First-principles data

crystal	system	method	remark	isotropic ¹³C hyperfine coupling a [MHz]	axial ¹³C hyperfine coupling b (A∥ = a + 2b) [MHz]	net spin on the atom (in its Voronoi cell) [electrons]
4H-carborundum	H in an interstitial position, 4H polytype, charge 0, spin 1/2, about C3v symmetry, nucleus: C with 4 Si at 1.88 to 1.91 Å and 1 H at 2.09 Å, 2.09 Å from the atom with the most spin, mean of 3 alike	DD-PBE0 on HSE06 geometries	this charge is never the stable one	20.1	4.28	0.039